| Compound | Symmetry | System | Method | Remark | E_surf [J m-2] |
|---|---|---|---|---|---|
| tetragonal SrTa₂O₆ | P4/m, no. 83 | (110) facet | r²SCAN | perhaps lowered by a distortion | 1.4 |
| orthorhombic Mn₄AlB₄ | Immm, no. 71 | (141) facet | r²SCAN | - | 2.3 |
| hexagonal Sn₆SiO₈ | P6₃mc, no. 186 | (213̄0) facet | r²SCAN | - | 0.3 |
| monoclinic LiCaB₉ | C2/m, no. 12 | (201̄) facet | r²SCAN | - | 2.3 |